According to r2SCAN+rVV10, the (101) surface of ZnBe2Se3 (Cc) has a γ_surf of 0.64 J m⁻².
At the RPBE level, the Pt2Bi5(1 0 0) surface (C2/c) shows a ΔE_ads(OH) at the RPBE level of 0.57 eV, a ΔE_ads(OOH) at the RPBE level of 3.75 eV and a RPBE adsorption energy difference (OH minus OOH) of -3.178 eV.
At the the study of a defect (r2SCAN, against HSE06's band edges) level, the point defect V_O in SrPdTeO6 (P312) shows a formation energy of V_O at midgap in the O-poor limit of 1.93 eV.
According to r²SCAN, pyrochlore Lu2V2O7 has a net magnetic moment μ of 0.18 μ_B/atom. In experiments on Lu2V2O7 (Fd-3m), the saturation moment per atom is 0.169 μB (pyrochlore, 4.2 K).
At the r²SCAN level, NaSrAu2In2 (Pmn2_1) shows a formation enthalpy of -0.58 eV atom⁻¹.
According to HSE, Ga4TeSe3 (Cm) has a calculated energy band gap of 1.58 eV.
At the r²SCAN level, the Ta3Si4(0 0 1) surface (I4/mmm) shows a γ_surf of 1.59 J m⁻².
According to r2SCANh, the neutral point defect V_I in Rb4AuI3 (Cmmm) (μ_I at the I-rich limit) has a formation energy of 3.74 eV.
According to RPA, on RPBE's structures, the (111) surface of Pt5Ga3 (Cmmm) has a RPA adsorption energy of CO of -1.38 eV.
At the r2SCAN+rVV10 level, the Mg2CdTeSe2(10-10) surface (P6_3mc) shows a γ_surf of 0.44 J m⁻².
According to r2SCAN+rVV10, averaged at 300 K, CaBiO2Cl (P2_1/m) has a mean hole effective mass mh* of 1.94 m_e.
At the r²SCAN level, Sr2Cu6P5 (I4/mmm) (face: (1 0 7)) shows a minimum surface energy among terminations of the (107) plane of 0.59 J m⁻² and an electron work function ϕ of the (107) facet in its energetically favoured termination of 3.78 eV.